Computed values

| Crystal | Space group | System | Theory | Result |
|---|---|---|---|---|
| CoNi<sub>2</sub>InB | P4/mmm | - | r2SCAN | hyperbolic bandwidth 0.00 eV; average interband contribution to Im(ε) in the 800–2500 nm range 37 |
| HfNi15Al4 | P4/mmm | - | r2SCAN | C11 286 GPa; C12 154 GPa; C13 165 GPa; C33 270 GPa; C44 145 GPa; C66 138 GPa |
| C11H19ClNNbOSi | P-1 | - | r2SCAN+rVV10 | density-of-states mass of conduction electrons 14 m₀; effective density of states in the conduction band at 300 K 1.3e+21 per cm³; energy separation between the two lowest conduction bands 0.00 eV; effective mass of holes 8.3 m₀; m<sub>h</sub>* (DOS) 8.4 m₀; 300 K effective density of valence-band states N<sub>V</sub> 6.1e+20 per cm³ |
| Ba<sub>2</sub>NiCuN | P4/mmm | - | r2SCAN | 2p orbital population per N atom (occupied states) 4.4; E<sub>F</sub>-referenced center of mass of the occupied N 2p partial DOS -3.87 eV |
| Sc2Te3 | Immm | - | r2SCAN+rVV10 | mean Bader charge on scandium atoms 1.69 e; mean Bader charge on tellurium atoms -1.12 e |
| Zn2SnSiAs4 | I-42m | 119Sn Mössbauer spectrum | r2SCAN | δ(Sn) relative to CaSnO<sub>3</sub> or SnO<sub>2</sub> 1.86 mm/s; quadrupole splitting (QS) at the Sn site -0.21 mm/s; V<sub>zz</sub> at the Sn nucleus 2.48 ×10²¹ V/m²; EFG asymmetry parameter η at the Sn site 0.00 |
| RbSn<sub>2</sub>Br<sub>5</sub> | I4/mcm | - | r2SCAN+rVV10 | shear modulus of elasticity 10.3 GPa; Young's modulus E 25.4 GPa; Poisson ratio (ν) 0.23; ρ<sub>calc</sub> 4.71 g cm⁻³; hydrostatic bulk modulus 15.5 GPa; universal anisotropy index A^U 0.34 |
| Ru<sub>4</sub>Rh<sub>4</sub>Pt | I4/mmm | - | r2SCAN | density of states at the Fermi energy 0.93 per eV per atom |
| SnTaTe<sub>2</sub> | P-6m2 | - | r2SCAN+rVV10 | imaginary part of the interband dielectric function at 3 eV 10; imaginary part of the interband dielectric function at 5 eV 12 |
| CsGaUO2(PO4)2 | P-1 | - | r2SCAN+SOC | E<sub>g</sub> (r2SCAN+SOC) 2.43 eV |
| ZrTaCr | Imma | - | r2SCAN | largest on-site spin moment (sphere-integrated) 2.41 μ_B; average spin splitting within 1 eV below the valence band maximum 0.159 eV; mean spin-splitting energy over the first 1 eV of the unoccupied bands 0.14 eV; maximum current spin polarization 27 %; E(best non-AM order) − E(best AM order) 20 meV per magnetic atom |
| Rb<sub>2</sub>PaNp<sub>2</sub>Se<sub>6</sub> | C2/m | - | r2SCAN+rVV10 | V<sub>zz</sub> at the Rb nucleus -3.94 ×10²¹ V/m²; EFG asymmetry parameter η at the Rb site 0.11; absolute value of the nuclear quadrupole coupling constant of rubidium 12.7 MHz; maximum rubidium nuclear quadrupole resonance (NQR) frequency 6.37 MHz |